Calculated properties

With PBE0-D3(BJ)/SMD//B3LYP-D4 with no outer waters, we obtain for the aqueous conversion of [TiCl4(OH)(H2O)]²⁻ (octahedral, doublet) to [TiCl4(OH)]²⁻ (trigonal bipyramidal, doublet) (water in the balanced reaction taken as liquid) (remark: not checked against measurements) a standard Gibbs energy change at 25 °C of -0.2 kJ/mol.

Calculations on the aqueous conversion of [TiO(C2H4O2)2(H2O)3]²⁺ (distorted octahedral, singlet, ligand bound by 2 carboxyl O, protonated at carboxyl O ×2) to [Ti(C2H3O2)(C2H4O2)(OH)(H2O)3]²⁺ (pentagonal bipyramidal, singlet, ligand bound by 3 carboxyl O, protonated at carboxyl O) (balanced by liquid water; ligand, in any protonation state: acetate) with PBE0-D3(BJ)/SMD//B3LYP-D4 with no outer waters (remark: not checked against measurements) yield a standard Gibbs energy change at 25 °C of 10.1 kJ/mol.

With LC-ωPBE-D3(BJ)/SMD//B3LYP-D4 with no outer waters, we obtain for the aqueous conversion of [Zn(C5H7NO4)(H2O)3] (trigonal bipyramidal, singlet, ligand bound by 1 amine N and 1 carboxyl O) to [Zn(C5H7NO4)(H2O)2] (trigonal bipyramidal, singlet, ligand bound by 1 amine N and 2 carboxyl O) (balanced by liquid water; ligand, in any protonation state: L-glutamate) (remark: not checked against measurements) a standard Gibbs energy change at 25 °C of -16.3 kJ/mol.

With ωB97M-V/SMD//B3LYP-D4 with no outer waters, we obtain for the aqueous conversion of [Cr(C3H2O4)(OH)(H2O)3] (octahedral, quartet, ligand bound by 2 carboxyl O) to [Cr(C3H2O4)(OH)(H2O)4] (octahedral, quartet, ligand bound by 1 carboxyl O) (balanced by liquid water; ligand, in any protonation state: malonate) (remark: not checked against measurements) a standard Gibbs energy change at 25 °C of 37.3 kJ/mol.

With LC-ωPBE-D3(BJ)/SMD//B3LYP-D4 with no outer waters, we obtain for the aqueous conversion of [Zr(C4H5NO4)(OH)2(H2O)2] (pentagonal bipyramidal, singlet, ligand bound by 1 amine N and 2 carboxyl O) to [Zr(C4H5NO4)(OH)2(H2O)] (octahedral, singlet, ligand bound by 1 amine N and 2 carboxyl O) (balanced by liquid water; ligand, in any protonation state: iminodiacetate) (remark: not checked against measurements) a standard Gibbs energy change at 25 °C of 4.4 kJ/mol.

With LC-ωPBE-D3(BJ)/SMD//B3LYP-D4 with no outer waters, we obtain for the aqueous conversion of [Ba(H2PO4)(H2O)8]⁺ (capped square antiprismatic, singlet, ligand bound by 1 phosphoryl O, protonated at phosphoryl O ×2) to [Ba(H2PO4)(H2O)6]⁺ (square antiprismatic, singlet, ligand bound by 1 phosphoryl O and 1 phosphoryl OH, protonated at coordinated phosphoryl O and phosphoryl O) (balanced by liquid water; ligand, in any protonation state: phosphate) (remark: not checked against measurements) a standard Gibbs energy change at 25 °C of -24.5 kJ/mol.

Calculations on the aqueous conversion of [Sc(C3H3O4)(H2O)5]²⁺ (pentagonal bipyramidal, singlet, ligand bound by 2 carboxyl O, protonated at carboxyl O) to [Sc(C3H3O4)(H2O)6]²⁺ (capped trigonal prismatic, singlet, ligand bound by 1 carboxyl O, protonated at carboxyl O) (balanced by liquid water; ligand, in any protonation state: malonate) with r2SCAN-D4/SMD//B3LYP-D4 with no outer waters (remark: not checked against measurements) yield a standard Gibbs energy change at 25 °C of 12.1 kJ/mol.

With PBE0-D3(BJ)/SMD//B3LYP-D4 with no outer waters, we obtain for the aqueous conversion of [Cu(C6H8N3O2)(H2O)4]⁺ (octahedral, doublet, ligand bound by 1 amine N and 1 ring N, protonated at ring N) to [Cu(C6H8N3O2)(H2O)3]⁺ (square pyramidal, doublet, ligand bound by 1 amine N and 1 ring N, protonated at ring N) (balanced by liquid water; ligand, in any protonation state: L-histidinate) (remark: not checked against measurements) a standard Gibbs energy change at 25 °C of 2.2 kJ/mol.

Calculations on the aqueous conversion of [Hf(C2H5O2)(OH)(H2O)6]²⁺ (dodecahedral, singlet, ligand bound by 1 alcohol O, protonated at alcohol O) to [Hf(C2H5O2)(OH)(H2O)4]²⁺ (octahedral, singlet, ligand bound by 1 alcohol O, protonated at alcohol O) (balanced by liquid water; ligand, in any protonation state: ethylene glycol) with LC-ωPBE-D3(BJ)/SMD//B3LYP-D4 with no outer waters (remark: not checked against measurements) yield a standard Gibbs energy change at 25 °C of -17.1 kJ/mol.

Calculations on the aqueous conversion of [Co(C2H6NO)(H2O)4]²⁺ (octahedral, singlet, ligand bound by 1 alcohol O and 1 amine N) to [Co(C2H7NO)(OH)(H2O)3]²⁺ (octahedral, quintet, ligand bound by 1 alcohol OH and 1 amine N, protonated at coordinated alcohol O) (balanced by liquid water; ligand, in any protonation state: ethanolamine) with LC-ωPBE-D3(BJ)/SMD//B3LYP-D4 with no outer waters (remark: not checked against measurements) yield a standard Gibbs energy change at 25 °C of 35.3 kJ/mol.

Calculations on the aqueous conversion of [Ti(SO4)(H2O)5]⁺ (octahedral, doublet, ligand bound by 1 sulfuryl O) to [Ti(HSO4)(OH)(H2O)4]⁺ (octahedral, doublet, ligand bound by 1 sulfuryl O, protonated at sulfuryl O) (balanced by liquid water; ligand, in any protonation state: sulfate) with LC-ωPBE-D3(BJ)/SMD//B3LYP-D4 with no outer waters (remark: not checked against measurements) yield a standard Gibbs energy change at 25 °C of 15.8 kJ/mol.

Calculations on the aqueous conversion of [Bi(C2H3O2)2(H2O)5]⁺ (tricapped trigonal prismatic, singlet, ligand bound by 4 carboxyl O) to [Bi(C2H3O2)2(H2O)4]⁺ (dodecahedral, singlet, ligand bound by 4 carboxyl O) (balanced by liquid water; ligand, in any protonation state: acetate) with ωB97M-V/SMD//B3LYP-D4 with 12 explicit outer waters and a learned potential's vibrations (remark: not checked against measurements; unsure by about 10 kJ/mol) yield a standard Gibbs energy change at 25 °C of 3.0 kJ/mol.

With ωB97M-V/SMD//B3LYP-D4 with no outer waters, we obtain for the aqueous conversion of [Cu(NH2OH)3(H2O)3]²⁺ (octahedral, doublet, ligand bound by 1 O on N and 2 amine N, protonated at O on N ×2 and amine N) to [Cu(NH2OH)3(H2O)2]²⁺ (square pyramidal, doublet, ligand bound by 1 O on N and 2 amine N, protonated at O on N ×2 and amine N) (balanced by liquid water; ligand, in any protonation state: hydroxylamine) (remark: not checked against measurements) a standard Gibbs energy change at 25 °C of 0.9 kJ/mol.

With LC-ωPBE-D3(BJ)/SMD//B3LYP-D4 with no outer waters, we obtain for the aqueous conversion of [Sr(H3SiO4)(OH)(H2O)6] (distorted dodecahedral, singlet, ligand bound by 1 OH, protonated at O ×2 and coordinated O) to [Sr(H2SiO4)(H2O)6] (dodecahedral, singlet, ligand bound by 2 O, protonated at O ×2) (balanced by liquid water; ligand, in any protonation state: silicate) (remark: not checked against measurements) a standard Gibbs energy change at 25 °C of -1.1 kJ/mol.

Calculations on the aqueous conversion of [MoO(C4H4O6)(OH)(H2O)2] (distorted octahedral, doublet, ligand bound by 1 alcohol O and 1 carboxyl O, protonated at alcohol O and carboxyl O) to [MoO(C4H4O6)(OH)(H2O)] (trigonal bipyramidal, doublet, ligand bound by 1 alcohol O and 1 carboxyl O, protonated at alcohol O and carboxyl O) (balanced by liquid water; ligand, in any protonation state: L-tartrate) with r2SCAN-D4/SMD//B3LYP-D4 with no outer waters (remark: not checked against measurements) yield a standard Gibbs energy change at 25 °C of -9.8 kJ/mol.

With ωB97M-V/SMD//B3LYP-D4 with no outer waters, we obtain for the aqueous conversion of [ScCl(H2O)5]²⁺ (octahedral, singlet) to [ScCl(H2O)7]²⁺ (square antiprismatic, singlet) (balanced by liquid water) (remark: not checked against measurements) a standard Gibbs energy change at 25 °C of 19.2 kJ/mol.

Calculations on the aqueous conversion of [Fe(C3H4N2)2(OH)(H2O)3]²⁺ (octahedral, sextet, ligand bound by 2 ring N, protonated at ring N ×2) to [Fe(C3H4N2)2(OH)(H2O)2]²⁺ (trigonal bipyramidal, sextet, ligand bound by 2 ring N, protonated at ring N ×2) (balanced by liquid water; ligand, in any protonation state: imidazole) with ωB97M-V/SMD//B3LYP-D4 with no outer waters (remark: not checked against measurements) yield a standard Gibbs energy change at 25 °C of 17.3 kJ/mol.

With ωB97M-V/SMD//B3LYP-D4 with no outer waters, we obtain for the aqueous conversion of [Cu(H2PO2)(H2O)2] (distorted T-shaped, singlet, ligand bound by 1 O) to [Cu(H2PO2)(H2O)] (linear, singlet, ligand bound by 1 O) (balanced by liquid water; ligand, in any protonation state: hypophosphite) (remark: not checked against measurements) a standard Gibbs energy change at 25 °C of -1.5 kJ/mol.

With LC-ωPBE-D3(BJ)/SMD//B3LYP-D4 with no outer waters, we obtain for the aqueous conversion of [Ge(C7H4O3)(OH)4]²⁻ (octahedral, singlet, ligand bound by 1 carboxyl O and 1 phenolic O) to [Ge(C7H4O3)(OH)4]²⁻ (trigonal bipyramidal, singlet, ligand bound by 1 phenolic O) (ligand, in any protonation state: salicylate) (remark: not checked against measurements) a standard Gibbs energy change at 25 °C of 9.2 kJ/mol.

With ωB97M-V/SMD//B3LYP-D4 with no outer waters, we obtain for the aqueous conversion of [Co(C3H3O4)(H2O)5]²⁺ (octahedral, singlet, ligand bound by 1 carboxyl O, protonated at carboxyl O) to [Co(C3H4O4)(OH)(H2O)4]²⁺ (octahedral, quintet, ligand bound by 1 carboxyl O, protonated at carboxyl O ×2) (balanced by liquid water; ligand, in any protonation state: malonate) (remark: not checked against measurements) a standard Gibbs energy change at 25 °C of 39.3 kJ/mol.

With ωB97M-V/SMD//B3LYP-D4 with 12 explicit outer waters and a learned potential's vibrations, we obtain for the aqueous conversion of [TiCl3(OH)2(H2O)]²⁻ (octahedral, doublet) to [TiCl3(OH)2]²⁻ (trigonal bipyramidal, doublet) (water in the balanced reaction taken as liquid) (remark: not checked against measurements; unsure by about 10 kJ/mol) a standard Gibbs energy change at 25 °C of 11.0 kJ/mol.

Calculations on the aqueous conversion of [Cu(C5H7O2)2(H2O)2] (octahedral, doublet, ligand bound by 4 carbonyl O) to [Cu(C5H7O2)2(H2O)] (square pyramidal, doublet, ligand bound by 4 carbonyl O) (balanced by liquid water; ligand, in any protonation state: acetylacetonate) with PBE0-D3(BJ)/SMD//B3LYP-D4 with no outer waters (remark: not checked against measurements) yield a standard Gibbs energy change at 25 °C of -9.6 kJ/mol.

Calculations on the aqueous conversion of [Mn(C6H5O7)(OH)(H2O)4]²⁻ (distorted octahedral, sextet, ligand bound by 1 carboxyl O, protonated at alcohol O) to [Mn(C6H5O7)(OH)(H2O)]²⁻ (trigonal bipyramidal, sextet, ligand bound by 1 alcohol OH and 2 carboxyl O, protonated at coordinated alcohol O) (balanced by liquid water; ligand, in any protonation state: citrate) with LC-ωPBE-D3(BJ)/SMD//B3LYP-D4 with no outer waters (remark: not checked against measurements) yield a standard Gibbs energy change at 25 °C of -54.2 kJ/mol.

Calculations on the aqueous conversion of [Mn(NO3)2(H2O)4] (pentagonal bipyramidal, sextet, ligand bound by 3 O) to [Mn(NO3)2(H2O)3] (octahedral, sextet, ligand bound by 3 O) (balanced by liquid water; ligand, in any protonation state: nitrate) with ωB97M-V/SMD//B3LYP-D4 with 12 explicit outer waters and a learned potential's vibrations (remark: not checked against measurements; unsure by about 10 kJ/mol) yield a standard Gibbs energy change at 25 °C of 11.0 kJ/mol.

With PBE0-D3(BJ)/SMD//B3LYP-D4 with no outer waters, we obtain for the aqueous conversion of [Zr(C7H5O2)(OH)3(H2O)2] (distorted octahedral, singlet, ligand bound by 1 carboxyl O) to [Zr(C7H5O2)(OH)3(H2O)3] (capped octahedral, singlet, ligand bound by 1 carboxyl O) (balanced by liquid water; ligand, in any protonation state: benzoate) (remark: not checked against measurements) a standard Gibbs energy change at 25 °C of 37.2 kJ/mol.

Calculations on the aqueous conversion of [NbO(C2H4NO2)(C2H5NO2)(OH)2] (distorted octahedral, singlet, ligand bound by 1 amine N and 2 carboxyl O, protonated at amine N) to [NbO(C2H4NO2)2(OH)(H2O)] (pentagonal bipyramidal, singlet, ligand bound by 2 amine N and 2 carboxyl O) (balanced by liquid water; ligand, in any protonation state: glycinate) with ωB97M-V/SMD//B3LYP-D4 with no outer waters (remark: not checked against measurements) yield a standard Gibbs energy change at 25 °C of 2.4 kJ/mol.